Simulation summary

α-GaN, lithium–vacancy defect pair (Li_Ga–V_N), M_tot = 1 μ_B at q = 0, M_tot = 0 μ_B at q = -1, metastable state at q = -1 by r2SCAN + one-dimensional multiphonon theory with HSE06 coupling (remark: one charge is never the lowest (negative U); such values missed their lab check badly, and real capture can be far faster) => electron capture cross-section σ_n at 300 K via direct multiphonon emission, defect charge q = 0 before capture 1.3e-15 cm²
monoclinic HfO2 (space group P21/c), interstitial O, net spin 1 μB at charge +1 and 0 μB at charge 0 by HSE06 + one-dimensional multiphonon theory (remark: one vibration describes it poorly; the host also self-traps holes; from an extrapolated curve; near or past the s-wave limit, so it only shows fast capture; such values missed their lab check badly, and real capture can be far faster) => hole capture cross section by direct multiphonon emission at 300 K for the defect in charge state 0 4.7e-15 cm², hole capture cross section by direct multiphonon emission at 150 K for the defect in charge state 0 4.7e-15 cm², hole capture cross section by direct multiphonon emission at 450 K for the defect in charge state 0 4.8e-15 cm², direct multiphonon hole capture coefficient at 300 K for the defect in charge state 0 3.1e-08 cm³/s, thermal activation energy of σ_p near 300 K, hole capture by the defect in charge state 0 0.00 eV
diamond cubic Si (space group Fd-3m), Ni on Si's site, net spin 1 μB at charge +1 and 0 μB at charge 0 by r2SCAN + one-dimensional multiphonon theory with HSE06 coupling (remark: the spin is unsure; near or past the s-wave limit, so it only shows fast capture; such values missed their lab check badly, and real capture can be far faster) => hole capture cross section by direct multiphonon emission at 300 K for the defect in charge state 0 7.3e-14 cm²
4H-SiC (space group P63mc), interstitial Pt, net spin 1 μB at charge +1 and 0 μB at charge 0 by r2SCAN + one-dimensional multiphonon theory with HSE06 coupling (remark: other routes probably dominate; such values missed their lab check badly, and real capture can be far faster) => electron capture cross-section σ_n at 300 K via direct multiphonon emission, defect charge q = +1 before capture 1.9e-20 cm²
β-Si3N4 (space group P6_3/m), nitrogen antisite on the silicon site (N_Si), spin state with total moment 1 μB for defect charge +2 and 0 μB for defect charge +1 by DD-r2SCAN + one-dimensional multiphonon theory with HSE06 coupling (remark: a lower electronic state was found; one vibration describes it poorly; such values missed their lab check badly, and real capture can be far faster) => hole capture cross section by direct multiphonon emission at 300 K for the defect in charge state +1 1.2e-24 cm²